Computed values

Compound	Space group	Functional	Formation energy [eV per atom]
Hf₃TaWSi₃N	No. 182	r²SCAN	-1.00